At the r2SCAN + SOC level, NiCuSb2 [P-3m1] (remark: not checked against measurements) shows a G/A (ballistic) across (0001) of 0.551 ×10¹⁵ S/m², a G/A (ballistic) across (10-10) of 0.677 ×10¹⁵ S/m², a G/A (ballistic) across (11-20) of 0.688 ×10¹⁵ S/m², a G/A (ballistic) across (10-11) of 0.622 ×10¹⁵ S/m² and an orientation-averaged ballistic conductance per unit area of 0.632 ×10¹⁵ S/m².
According to LAK on r2SCAN geometries, a Zn atom (bonded to 4 O; to 5 O without the defect; 2.25 Å from the defect) at an O vacancy (charge 0; the missing O was bonded to 1 Ga and 3 Zn; nearest metals Zn at 1.7 Å, Ga at 1.8 Å, Zn at 2.2 Å, Zn at 3.3 Å and Zn at 3.5 Å) in InGaZnO4 (amorphous, low density, 5.53 g/cm³) (remark: such values missed their lab check; a learned potential made the glass) has a ⁶⁷Zn quadrupolar coupling constant C_Q of -33.4 MHz.
At the r2SCAN+rVV10 level, Sn-doped monoclinic HfO2 (P21/c) with 6.25% of cation sites substituted (polar-phase (111) in-plane lattice, ε∥ = +2%, this phase in its lowest-energy epitaxial orientation, single quasirandom Hf30Sn2O64 supercell) shows a cell volume divided by the number of cation sites of 33.17 Å^3 and a mean of the two in-plane normal stresses (positive in tension) of -2.5 GPa.
According to CCSD(T)//ωB97X-D3(BJ), the gas-phase dissociation MoOCl(OEt) → MoOCl + OEt (remark: not checked against measurements; some of this molecule's thresholds have a large triples correction; a structure keeps a stray imaginary mode) has a 0 K bond dissociation energy of 4.18 eV.
At the PBE0-D3(BJ) level, the gas-phase reaction GaMe2(Me-amd) → GaMe2 + Me-amd (Me-amd: N,N'-dimethylacetamidinato) shows a d_min(Ga-N) to the leaving ligand in the reactant of 2.019 Å, a max. Ga-N bond length, leaving ligand in reactant of 2.024 Å, a sum of Wiberg-Mayer bond orders to the leaving ligand of 1.05, a Bader charge of the leaving ligand in the reactant of -0.59 e and a ΔE_elec for dissociation into unrelaxed fragments of 436 kJ/mol.
At the optB88-vdW on rev-vdW-DF2 geometries level, an ordered monolayer of the thiol C12H26S (R-SH → RS* + ½ H2, R = dodecyl) on bare Mo(110) substrate (4.09 molecules/nm², 2 per cell) (remark: not checked against measurements) shows a monolayer formation energy per molecule from the uncoated substrate and the vapor (negative values favorable) of -3.74 eV.
At the r2SCAN+rVV10 level, w-Zn0.67Mg0.33O with 2.08% Ti and 2.08% compensating vacancies on the cation sublattice (0 GPa, Zn30Mg16TiO48 quasirandom supercell, single configuration) (remark: not checked against measurements) shows an a-axis lattice parameter of 3.250 Å and a c-axis lattice constant of 5.138 Å.
According to rev-vdW-DF2, the surface reaction SiCl3OC(CH3)(CHC(CH3)(O))(ads) → acac(ads) + SiCl3(ads) on IrSi(011) with Si termination (lattice parameters b < a < c) (acac: acetylacetonate) (remark: this method missed its lab check; a lower, chelated state may have been missed) has an intrinsic activation energy of the surface step, from the adsorbed reactant of 1.74 eV.
According to GGA-PBEsol, polar orthorhombic (Pca21) HfO2 with Sr on 3.12% of the cation sites and compensating vacancies on 1.56% of the O sites (0 GPa, Hf31SrO63 quasirandom supercell, single configuration) (remark: not checked against measurements) has an a-axis lattice parameter of 5.240 Å, a lattice parameter b of 5.023 Å and a c-axis lattice constant of 5.065 Å.
At the r2SCAN+rVV10 on rescaled rev-vdW-DF2 geometries level, a single phosphorus atom substituted into the tungsten lattice 1.5 Å beneath the (100) face (remark: the same calculation in rev-vdW-DF2 missed its lab check on pure metals) shows a substitution energy E_sub with PH3 gas minus 3/2 H2 as the P reservoir and solid W as the W reservoir of 0.43 eV and a segregation energy E_seg with respect to the same type of site at a depth of 4.6 Å (negative if this site is favoured) of -1.38 eV.
At the RPBE level, Co on Ta's site in theta-TaN [P-6m2] (remark: not checked against measurements) shows a lowest principal elastic dipole moment (positive sign: defect expands the lattice) of -8.1 eV, an intermediate principal elastic dipole component (sign convention: positive = expansive) of -4.0 eV and an elastic dipole tensor, max. principal value (> 0 for expansion) of -4.0 eV.
According to r2SCAN meta-GGA, tungsten at an interstitial site (W_i) in tetragonal rutile SnO2 (remark: the spin is unsure; a lower state may be missing; the guest may have taken a host atom's site) has a number of unpaired spins in charge state +6 of 0.0.